Simulation summary

Compound & Case & Functional & Remark & Result \\
\hline
clean (010) face of orthorhombic NiSi (Pnma, shortest axis b) & surface Ni atom (bonded to 4 Si, and to 2 C of the adsorbate; 0.1 Å above the adsorbate-free surface's top heavy atom) beside intact adsorbed Ru(EtCp)2, surface coverage 0.44 nm⁻² & RPBE ΔSCF on r²SCAN+rVV10 geometries & its lab check passed, but had no case like this; the thin slab distorts; the surface is metastable, as it has a lower form; partly dissociated, with a bond stretched by over 18%; its calibration, in a metal, may not carry over & binding energy of the Ni 2p3/2 photoemission line (zero at the Fermi level, calibrated using one measured line) 852.95 eV \\
clean NiAl(110) surface & surface Ni atom (bonded to 6 Al and 4 Ni, and to Cl and W of the adsorbate; level with the adsorbate-free surface's top heavy atom) beside intact adsorbed WCl6, surface coverage 1.08 nm⁻² & RPBE ΔSCF on r²SCAN+rVV10 geometries & its lab check passed, but had no case like this; partly dissociated, with a bond stretched by over 18%; may be in another magnetic state; at best metastable, as a reacted form is lower & binding energy of the Ni 2p3/2 photoemission line (zero at the Fermi level, calibrated using one measured line) 852.73 eV; Ni 2p3/2 binding energy shift relative to the substrate peak -0.15 eV \\
hydroxylated m-HfO$_2$($\bar{1}$11) slab with 2.3 singly coordinated and 2.3 bridge-bonded OH groups per nm² of surface & Ni atom (in C3NiO3; bonded to 3 C, and to O of the surface) of the adsorbed product of the step Ni(CO)4 → Ni(CO)3* + CO, surface coverage 0.76 nm⁻² & r²SCAN ΔSCF on r²SCAN+rVV10 geometries & its lab check passed, but had no case like this; its calibration, in a metal, may not carry over; the product may have lower forms; less sure for a transition metal in a compound & Ni 2p3/2 BE (vs. E$_{vac}$ of the adsorbate-free surface, one-point calibration to experiment) 859.82 eV \\